formula; case; method; remark; result
Σ57 (871)[-111] symmetric tilt grain boundary in fcc Cu; -; PBEsol; "not checked against measurements; a lower structure may exist; the work of separation may be too high; may not be converged; may depend on the cell's size"; work of separation (W_sep) 3.28 J m⁻²
the Σ25 (710)[001] symmetric tilt grain boundary in fcc Rh; -; r2SCAN; not checked against measurements; work of separation (W_sep) 3.97 J m⁻²
(21-33) twin boundary in WC-type TaN; -; RPBE; "not checked against measurements; a lower structure may exist; the cut leaves faces that lie above the crystal's plain ones"; work of separation (W_sep) 3.20 J m⁻²
Σ57 (445)[1-10] symmetric tilt grain boundary in CsCl-type NiAl; -; RPBE; "not checked against measurements; the cut leaves faces that lie above the crystal's plain ones"; work of separation (W_sep) 3.05 J m⁻²
the Σ13 (320)[001] symmetric tilt grain boundary in rock-salt MgO; -; r2SCAN; not checked against measurements; work of separation (W_sep) 1.60 J m⁻²
the (102)[010] symmetric tilt grain boundary in β-Sn; -; PBEsol; "not checked against measurements; a lower structure may exist; may depend on the cell's size"; work of separation (W_sep) 0.80 J m⁻²
Σ13 (31-40)[0001] symmetric tilt grain boundary in hcp Re; -; PBEsol; "not checked against measurements; the cut leaves faces that lie above the crystal's plain ones"; work of separation (W_sep) 5.85 J m⁻²
the Σ41 (540)[001] symmetric tilt grain boundary in CsCl-type RuAl; -; PBEsol; "not checked against measurements; a lower structure may exist; may depend on the cell's size"; work of separation (W_sep) 3.96 J m⁻²
Σ5 (310)[001] symmetric tilt grain boundary in bcc W; -; PBEsol; not checked against measurements; work of separation (W_sep) 5.93 J m⁻²
the Σ3 (112)[1-10] symmetric tilt grain boundary in CsCl-type IrAl; -; r2SCAN; not checked against measurements; work of separation (W_sep) 4.16 J m⁻²
Σ77 (8-23)[11-2] symmetric tilt grain boundary in fcc Ir; -; RPBE; not checked against measurements; work of separation (W_sep) 3.80 J m⁻²
the (43-71) twin boundary in hcp Ru; -; r2SCAN; not checked against measurements; work of separation (W_sep) 5.35 J m⁻²
Σ5 (310)[001] symmetric tilt grain boundary in diamond-cubic Ge; -; PBEsol; not checked against measurements; work of separation (W_sep) 1.86 J m⁻²
Σ29(423)[11-2] STGB in a bicrystal of fcc Au; -; PBEsol; not checked against measurements; work of separation (W_sep) 1.77 J m⁻²
interlayer of oxygen (14.3 atoms/nm²) sandwiched between Si-terminated (111) surfaces of fluorite-structure NiSi2; from bottom to top, no twist between close-packed directions, aligned leads; RPBE; "the same calculation in r2SCAN missed its lab check; an idealized interface; the parted faces rebuild; a lower structure may exist"; smallest work of separation among the possible fracture planes 0.32 J m⁻²
(21-33) twin boundary in osmium with the hexagonal close-packed structure; -; PBEsol; not checked against measurements; work of separation (W_sep) 5.95 J m⁻²
Σ9 (552)/(-1-12)[1-10] asymmetric tilt grain boundary in bcc Fe; -; r2SCAN; "not checked against measurements; r2SCAN probably overstates its magnetism"; work of separation (W_sep) 3.99 J m⁻²
Σ11 (113)[1-10] symmetric tilt grain boundary in rock-salt TiN; -; r2SCAN; not checked against measurements; work of separation (W_sep) 2.55 J m⁻²
Σ31 (7-32)[11-2] symmetric tilt grain boundary in fcc Al; -; RPBE; not checked against measurements; work of separation (W_sep) 1.37 J m⁻²
Σ7 (111) twist grain boundary in diamond-cubic Si; -; r2SCAN; "not checked against measurements; the cut leaves faces that lie above the crystal's plain ones; may depend on the cell's size"; work of separation (W_sep) 2.76 J m⁻²
the (22-43) twin boundary in WC-type WC; -; PBEsol; not checked against measurements; work of separation (W_sep) 4.78 J m⁻²
bcc Mo(110)/S (3.6 atoms/nm²)/bcc Mo(110) interface; sequence from the lowest layer up, close-packed atomic rows parallel to each other; RPBE; "the same calculation in r2SCAN missed its lab check; an idealized interface"; smallest work of separation among the possible fracture planes 3.65 J m⁻²
the (114)[1-10] symmetric tilt grain boundary in C11b WSi2; -; PBEsol; not checked against measurements; work of separation (W_sep) 3.98 J m⁻²
Σ59 (553)[1-10] symmetric tilt grain boundary in rock-salt ZrN; -; PBEsol; "not checked against measurements; the cut leaves faces that lie above the crystal's plain ones"; work of separation (W_sep) 3.78 J m⁻²
Σ13[-111](431) symmetrical tilt grain boundary in body-centered cubic niobium; -; r2SCAN; "not checked against measurements; the work of separation may be too high; may depend on the cell's size"; work of separation (W_sep) 3.75 J m⁻²
the Σ5 (210)[001] symmetric tilt grain boundary in bcc Ta; -; r2SCAN; "not checked against measurements; the cut leaves faces that lie above the crystal's plain ones; may depend on the cell's size"; work of separation (W_sep) 4.50 J m⁻²
the D513 Ni2Al3(11-20) / 3 O atoms per nm² / D513 Ni2Al3(11-20) junction; listed from the bottom up, close-packed rows parallel; RPBE; "the same calculation in r2SCAN missed its lab check; an idealized interface"; smallest work of separation among the possible fracture planes 2.63 J m⁻²
fcc Cu(111)/hcp Ru(0001) interface with 6.8 C atoms/nm²; from bottom to top, interface supercell of 13:12 surface cells, strain no more than 1.4%, close-packed rows 16° off those of the crystal before; r2SCAN; "this method missed its lab check; an idealized interface"; smallest work of separation among the possible fracture planes 2.84 J m⁻²
(-112) TB in monoclinic ZrO2; -; r2SCAN; "not checked against measurements; a lower structure may exist; may depend on the cell's size"; work of separation (W_sep) 1.60 J m⁻²
the (211) twin boundary in MnP-type NiSi; -; r2SCAN; not checked against measurements; work of separation (W_sep) 3.16 J m⁻²
the Σ11 (113)[1-10] symmetric tilt grain boundary in rock-salt HfN; -; PBEsol; not checked against measurements; work of separation (W_sep) 2.92 J m⁻²
[1-100] symmetric tilt grain boundary with (11-23) boundary plane in hcp Ti; -; PBEsol; "not checked against measurements; the work of separation may be too high; may not be converged; may depend on the cell's size; the boundary is a wide layer"; work of separation (W_sep) 4.00 J m⁻²